DFT results

| formula | space group | case | functional | result |
|---|---|---|---|---|
| Ba3ZnON2 | P4/mmm | Li on Zn's site | r²SCAN with HSE06 band edges | (-1/0) thermodynamic transition level above the valence band edge 0.00 eV; (-1/0) thermodynamic transition level below the conduction band edge 1.29 eV |
| Cs2PdSb2(0 1 0) slab | Cmcm, #63 | terminated by Cs over CsSb2, from the bulk band edges | r²SCAN+rVV10 | VBM depth below vacuum 2.5 eV |